At the DFT-r2SCAN level, a neutral Mn vacancy in MnFe3Co4 (space group Im-3m) (Mn-rich) (remark: ends as Co on Mn's site beside a vacancy of Co) shows a unrelaxed formation energy of 3.68 eV and a change of net moment of -1.7 μB.

At the DFT-r2SCAN level, a neutral Os vacancy in TiOsSi (space group Ima2) (site 4a at 0 0 0.33, Os-rich) (remark: Another defect let the crystal relax to a form that is 3 meV per atom lower, so the crystal may be unstable, though in a metal so small a gain may come from the sampling of k-points) shows a unrelaxed formation energy of 2.08 eV and a change of net moment of 0.0 μB.

At the DFT-r2SCAN level, the neutral point defect v_Ca in Ca₂Ru₂O₇ (space group Fd-3m) (Ca-rich limit) shows a unrelaxed formation energy of 9.75 eV and a change of net moment of 2 μB.

According to r2SCAN+rVV10, a neutral Al vacancy in chalcopyrite InAlAs2 (space group I-42d) (Al-rich) has a unrelaxed formation energy of 4.62 eV.

According to DFT-r2SCAN, the neutral point defect v_Ag in Ag₃PS₄ (silver tetrathiophosphate) (space group Pmn2₁) (4b lattice site, (x, y, z) = (0.22, 0.3, 0.45), Ag-rich chemical potential limit) has a unrelaxed formation energy of 0.91 eV.

According to DFT-r2SCAN, the neutral point defect v_S in CuMg₂InS₄ (space group I-42m) (S-rich limit) has a unrelaxed formation energy of 4.06 eV and a change of net moment of 0.0 μB.

According to DFT-r2SCAN, the neutral point defect v_Cu in Cu₅SnO₄(BO₃)₂ (space group P2₁/c) (2b lattice site, (x, y, z) = (0.5, 0, 0), Cu-rich chemical potential limit) has a unrelaxed formation energy of 3.91 eV and a change of net moment of 1 μB.

At the DFT-r2SCAN level, the neutral point defect v_Ni in SrNi₅P₃ (space group Cmcm) (4a position, fractional coordinates 0, 0, 0, nickel-rich environment) shows a unrelaxed formation energy of 1.12 eV and a change of net moment of 0.0 μB.

At the r2SCAN+rVV10 level, a neutral N vacancy in TaPNCl7 (space group P21/c) (N-rich) shows a unrelaxed formation energy of 2.87 eV and a change of net moment of 1 μB.

At the DFT-r2SCAN level, the neutral point defect v_Rh in Rh₃Bi₂Se₂ (space group C2/m) (4g position, fractional coordinates 0, 0.24, 0, Rh-rich chemical potential) shows a unrelaxed formation energy of 0.99 eV and a change of net moment of 0.0 μB.

At the DFT-r2SCAN level, the neutral point defect v_O in CaTe₃O₈ (space group C2/c) (8f (0.1, 0.24, 0.12), under oxygen-rich growth conditions) shows a unrelaxed formation energy of 2.95 eV and a change of net moment of 0.0 μB.

According to DFT-r2SCAN, the neutral point defect v_Al in Cr₄Al₁₁ (space group P-1) (Wyckoff position 2i (0.06, 0.8, 0.33), Al-rich limit) has a unrelaxed formation energy of 1.86 eV and a change of net moment of 0.0 μB.

According to DFT-r2SCAN, the neutral point defect v_Sr in Sr₄CaO₅ (space group I4/m) (Sr-rich limit) has a unrelaxed formation energy of 9.24 eV and a change of net moment of 1.9 μB.

According to r2SCAN+rVV10, a neutral Te vacancy in Bi2GeTe4 (space group R-3m) (site 6c at 0 0 0.13, Te-rich) has a unrelaxed formation energy of 1.85 eV and a change of net moment of 0.0 μB.

At the DFT-r2SCAN level, the neutral point defect v_O in double perovskite Ba₂ScTaO₆ (space group Fm-3m) (O-rich limit) shows a unrelaxed formation energy of 7.03 eV and a change of net moment of 0.0 μB.

According to DFT-r2SCAN, the neutral point defect v_Y in Y₅Ir₂O₁₂ (space group C2/m) (Wyckoff position 4i (0.31, 0, 0.67), Y-rich limit) has a unrelaxed formation energy of 12.62 eV and a change of net moment of 1 μB.

According to DFT-r2SCAN, the neutral point defect v_In in Sc₂CoIn (space group P4/mmm) (In-rich limit) has a unrelaxed formation energy of 2.12 eV and a change of net moment of -0.7 μB.

According to r2SCAN+rVV10, the neutral point defect v_Se in Co₂PdTa₄Se₁₂ (space group C2/m) (Wyckoff position 4i (0.18, 0, 0.76), Se-rich limit) has a unrelaxed formation energy of 2.61 eV and a change of net moment of 0.0 μB.

According to DFT-r2SCAN, a neutral Te vacancy in LaCuOTe (space group P4/nmm) (Te-rich) has a unrelaxed formation energy of 3.42 eV and a change of net moment of 0.0 μB.

At the r2SCAN+rVV10 level, a neutral O vacancy in Te2SO7 (space group Pmn21) (site 4b at 0.14 0.48 0.64, O-rich) shows a unrelaxed formation energy of 3.03 eV and a change of net moment of 0.0 μB.

At the DFT-r2SCAN level, the neutral point defect v_O in anti-CdI2-type dititanium monoxide (O-rich limit) shows a unrelaxed formation energy of 5.84 eV and a change of net moment of 0.0 μB.

At the DFT-r2SCAN level, the neutral point defect v_Bi in Bi₇O₅F₁₁ (space group C2) (2a position, fractional coordinates 0, 0, 0, bismuth-rich environment) shows a unrelaxed formation energy of 9.45 eV and a change of net moment of 1 μB.

At the DFT-r2SCAN level, the neutral point defect v_Sr in Sr₃Ga₂O₆ (space group I4/mmm) (Wyckoff 4e, x = 0, y = 0, z = 0.18, strontium-rich growth conditions) shows a unrelaxed formation energy of 9.70 eV and a change of net moment of 0.0 μB.

According to r2SCAN+rVV10, a neutral Ga vacancy in CuAu-ordered Ga2SbAs (space group P-4m2) (Ga-rich) has a unrelaxed formation energy of 3.07 eV.

At the DFT-r2SCAN level, the neutral point defect v_Nb in A15 Nb₃Ga (Nb-rich limit) shows a unrelaxed formation energy of 2.08 eV and a change of net moment of 0.0 μB.

At the DFT-r2SCAN level, a neutral F vacancy in Cu2(PO4)F (space group C2/c) (F-rich) shows a unrelaxed formation energy of 3.49 eV.

According to DFT-r2SCAN, the neutral point defect v_Cu in pyrite-type copper ditelluride (Cu-rich limit) has a unrelaxed formation energy of 0.64 eV and a change of net moment of 0.0 μB.

At the DFT-r2SCAN level, the neutral point defect v_Mo in Mo₂Ga₂C (space group P6₃/mmc) (Mo-rich limit) shows a unrelaxed formation energy of 2.10 eV and a change of net moment of 0.0 μB.

According to DFT-r2SCAN, the neutral point defect v_Ca in Ca₁₀(O₂)(PO₄)₆ (space group P-3) (2d site at (1/3, 2/3, 0.52), Ca-rich limit) has a unrelaxed formation energy of 10.03 eV.

At the DFT-r2SCAN level, the neutral point defect v_Ga in θ-CuGa₂ (Ga-rich limit) shows a unrelaxed formation energy of 1.11 eV and a change of net moment of 0.0 μB.

According to DFT-r2SCAN, the neutral point defect v_F in CsRb₂SiF₇ (space group P4/mbm) (2b lattice site, (x, y, z) = (0, 0, 0.5), F-rich chemical potential limit) has a unrelaxed formation energy of 6.49 eV and a change of net moment of 1 μB.

According to DFT-r2SCAN, a neutral Ge vacancy in MnP-type PtGe (space group Pnma) (Ge-rich) has a unrelaxed formation energy of 1.35 eV and a change of net moment of 0.0 μB.